First-principles data

crystal	symmetry	system	functional	remark	result
In2Ga2Se3Te	R3m	-	PBE+D3(BJ)	-	volume 28 Å^3/atom
Mo4SSe5Te2	P3m1	biaxial ε∥ = -0.8%, (0001) plane	PBE+D3(BJ)	-	calculated band gap 0.3 eV
monoclinic NaOH	P21/m	+1.5% uniaxial strain along [010]	PET-OMAD-S (machine-learned potential)	without LO-TO splitting	top zone-centre optical mode 3663 cm⁻¹
CrFePt2P2	P-62m	-	PET-OMat-S (machine-learned potential)	-	enthalpy of formation -0.3 eV per atom